Simulation summary

## stannite copper cobalt germanium sulfide, substitutional B on the Ge site, 1 in every 4 substituted
r²SCAN+rVV10 results
remark: not the ground state; doubtful: the moment doesn't fit the electron count, so bands are partly filled on this k-mesh
net spin magnetization integrated over the cell: 12.03 μ_B
maximum spin magnetic moment on a single atom: 2.337 μ_B

## Pb₃SnSSe₃ in P1, triclinic
GGA-PBEsol results
theoretical HOMO-LUMO gap: 0.102 eV